{"compound": "one additional Ar atom incorporated in an amorphous Ti35Al15N50 matrix", "system": "mean of all supercells, at the rate-limiting saddle of the lowest-barrier percolating path", "method": "DFT-r2SCAN", "remark": "a learned potential made the glass", "distance from Ar to the nearest host atom [Å]": 2.31, "coordination number of Ar": 6.7}